Computed values

formula  case  functional  remark  ε(0/-1) − E_VBM (orthorhombic Hf0.5Zr0.5O2) [eV]
O interstitial (O_i) near the interface, o-Hf0.5Zr0.5O2(100) on a-SiO2  0.8 Å deep in a-SiO2 from interface 2, 1 O + 1 Si bonded in charge state +2, 1 Hf + 2 Si bonded in charge state -2  r²SCAN  one site in one model; a metastable level in HSE06; the same calculation in HSE06 missed its lab check  2.36
an O vacancy near the interface of orthorhombic Hf0.5Zr0.5O2(100) on amorphous Al2O3  0.1 Å into the amorphous Al2O3 from interface 2, at a site bonded to 2 Al + 1 Hf + 1 Zr  HISS  one site in one model; the same calculation in HSE06 missed its lab check  5.67